DFT results

At the r2SCAN+rVV10 level, the reaction P-O + HBr → P-Br + H-O of one molecule with one P-O bond in phosphosilicate glass (PSG) with P:Si = 1:8 (Si₃₂P₄O₇₄ model) (in the product formed at one bond taken as typical, 1.54 Å long, attacked P 4-fold coordinated by O, leaving O attached to 1 P and 1 Si at 157° from the bond) (remark: the glass is a bond-switching model) shows a distance from the attacked P to the leaving O of 3.00 Å, a distance from the attacked P to the molecule's Br of 2.17 Å, a distance from the molecule's Br to the transferred H of 4.16 Å and a distance from the leaving O to the transferred H of 0.96 Å.